Computed values

According to HISS, RuNb$_2$ (I4/mcm) has a min. optical phonon freq. at Γ (imag. as negative) of -60.23 cm^-1.

According to SevenNet-0 (machine-learned potential), GaTa$_3$ (Pm$\bar{3}$n) has a formation enthalpy of -0.16 eV atom⁻¹.

According to r²SCAN, CuVN (P4/nmm) (at 12 GPa) (remark: without LO-TO splitting) has a highest Γ-point phonon frequency of 618 cm^-1.

At the GGA-PBEsol level, Ru$_2$SrGeAs (I4mm) shows a product of resistivity and electron mean free path in the ab plane of 21.28 10⁻¹⁶ Ω m², a c-axis resistivity–mean free path product of 11.99 10⁻¹⁶ Ω m², a Hill-averaged Poisson ratio of 0.237, a longitudinal sound velocity v$_l$ (polycrystalline) of 4.827 km/s, an isotropic aggregate V$_S$ of 2.835 km/s and a θ$_D$ from elastic constants of 352.9 K.

At the GGA-PBEsol level, Ta2CrCo (Fm-3m) (remark: without LO-TO splitting) shows a highest Γ-point phonon frequency of 269 cm^-1.

According to HSE06, AgOsY$_2$C (P4/mmm) has a bulk modulus K of 125 GPa.

According to PET-MAD-S 1.6+D3(BJ) (machine-learned potential), MgLiKTe$_2$ (I$\bar{4}$m2) has a bulk modulus K of 20 GPa.

At the r²SCAN level, TaLi$_3$O$_4$ (C2/m) (-1% biaxial strain in the (001) plane) shows an energy relative to the unstrained structure of 1.369 meV per atom and an average in-plane stress (tensile positive) of -2.418 GPa.

According to HSE06, Pb2CaAsBr2Cl (P4/mmm) (on the lattice of Pb2CaSbBr2Cl) has a min. optical phonon freq. at Γ (imag. as negative) of -105.5 cm^-1.

According to MACE-MPA-0 (machine-learned potential), PbNiZr$_2$ (P2$_1$/m) (remark: doubtful: it relaxed to a cell whose proportions differ from the given one's by over 8%; without LO-TO splitting) has a highest Γ-point phonon frequency of 155 cm^-1.

According to HSEsol, Co$_2$SrGe$_2$ (I4/mmm) (remark: without LO-TO splitting) has a highest Γ-point phonon frequency of 318 cm^-1.

According to r²SCAN, V$_2$MgO$_6$ (C2/m) has a min. optical phonon freq. at Γ (imag. as negative) of 106.7 cm^-1.

According to vdW-DF3-opt2, Rh$_3$Zr (Pm$\bar{3}$m) (on the lattice of TiRh3) (remark: without LO-TO splitting) has a highest Γ-point phonon frequency of 264 cm^-1.

According to LDA, NbBa$_2$S$_2$Se$_2$ (I4/mmm) has a density of electronic states g(E) within roughly 0.2 eV on either side of the Fermi level of 0.499 states/eV per atom.

At the GGA-PBEsol level, tetragonal IrCoLuGe2 (I-4m2) (remark: without LO-TO splitting) shows a highest Γ-point phonon frequency of 308 cm^-1.

At the r²SCAN level, GaAlBaO$_4$ (P1) shows an average volume per atom of 15.4 A^3/atom.

At the GGA-PBEsol level, ordered Nb$_2$In$_{0.5}$Ga$_{0.5}$ (C2/m) shows an average nearest-neighbor distance at the 12-coordinate Nb site of 2.965 angstrom.

According to PET-OMAD-S (machine-learned potential), InCd$_2$Pt$_9$ (P$\bar{3}$m1) has a formation enthalpy of -0.24 eV atom⁻¹.

At the HSE06 level, MoHfTa$_2$P$_4$ (Pmm2) shows a density of electronic states g(E) within roughly 0.2 eV on either side of the Fermi level of 0.152 states/eV per atom.

According to GGA-PBEsol, PtRhCu2 (Fm-3m) (remark: without LO-TO splitting) has a highest Γ-point phonon frequency of 238 cm^-1.

At the MACE-MPA-0+D3(BJ) (machine-learned potential) level, NiCs$_2$F$_5$ (P4/mmm) (remark: doubtful: it relaxed to a cell whose proportions differ from the given one's by over 8%) shows a θ$_D$ from elastic constants of 168.5 K.

At the GGA-PBEsol level, Pt$_2$W (Immm) shows a theoretical E$_g$ of 0.00 eV.

At the r²SCAN level, ZnMg$_3$S$_2$Te$_2$ (R3m) shows an effective mass of electrons of 0.23 m0.

At the GGA-PBEsol level, TiNbC2 (R3m) shows a min. optical phonon freq. at Γ (imag. as negative) of 200.8 cm^-1.

According to SevenNet-l3i5 (machine-learned potential), EuAg2Zn2 (I4/mmm) has an average volume per atom of 21.4 A^3/atom.

At the HSE06 level, Be5STe4 (R3m) shows a theoretical E$_g$ of 2.40 eV.

According to GGA-PBEsol, Pt$_3$Pd$_3$GeSi$_2$ (P$\bar{6}$) has an average volume per atom of 14.4 A^3/atom.

According to GGA-PBEsol, RbAgCl2 (P4/nmm) has a theoretical lowest direct band-gap energy E$_{dir}$ of 2.373 eV.

At the PET-OMat-S (machine-learned potential) level, ordered Ga$_{0.8}$Al$_{0.2}$As (Imm2) shows a min. optical phonon freq. at Γ (imag. as negative) of 61.09 cm^-1, an average lattice thermal conductivity at room temperature of 23.49 W/(m K) and an isotropic average of the lattice thermal conductivity tensor at room temperature in the absence of isotopic disorder of 23.79 W/(m K).

According to PET-OMat-S+D3(BJ) (machine-learned potential), InCd$_2$KSe$_2$S$_2$ (Fmm2) has a formation enthalpy of -0.72 eV atom⁻¹.

According to PET-OMat-S+D3(BJ) (machine-learned potential), monoclinic K4BaSnSe2Te2 (Pm) has a bulk modulus K of 11 GPa.

According to r²SCAN, Al$_5$Hf (Cmmm) (+2% uniaxial strain along [001]) has an average volume per atom of 16.8 A^3/atom.